rhombohedral Ti<sub>2</sub>MoFe<sub>6</sub> (space group R-3m, no. 166) was studied in DFT-r2SCAN, where its modulus of rigidity equals 93 GPa and its Young's modulus E equals 233 GPa.

triclinic CsMn<sub>2</sub>SbBr<sub>2</sub> (space group P-1, no. 2) was studied in DFT-r2SCAN, where its calculated density equals 4.14 g/cm3, its energy relative to competing phases equals 81 meV per atom, its atomization energy per atom equals 3.07 eV per atom and its electronic density of states at the Fermi level N(E<sub>F</sub>) equals 0.11 per eV per atom.